Stillinger-Weber (force field) predicts that an isolated sheet of MoSTe (in-plane εxx = εyy = +1.5%) (remark: without LO-TO splitting) has a top optical phonon of 482 cm-1.

GGA-PBEsol predicts that Cs2ClBr [P4/mmm] (+3% biaxial strain in the (001) plane) (remark: without LO-TO splitting) has a top optical phonon of 81 cm-1.

MACE-MPA-0 (machine-learned potential) gives alumotantite (aluminum orthotantalate) (-0.8% isotropic strain within the (010) plane) (remark: without LO-TO splitting) a top optical phonon of 826 cm-1.

PET-OMat-S (machine-learned potential) gives a sheet of WS2 (remark: without LO-TO splitting) a top optical phonon of 426 cm-1.

GGA-PBE gives YPbPS [P4/mmm] (remark: without LO-TO splitting) a top optical phonon of 198 cm-1.

rVV10 predicts that W2SeTe3 [P3m1, No. 156] (+1.2% isotropic strain within the (0001) plane) (remark: without LO-TO splitting) has a top optical phonon of 254 cm-1.

GGA-PBE gives SnPbSi [Cm] (remark: without LO-TO splitting) a top optical phonon of 303 cm-1.

MACE-MPA-0 (machine-learned potential) predicts that Pb2SnZrO6 [P4/mmm, No. 123] (remark: without LO-TO splitting) has a top optical phonon of 710 cm-1.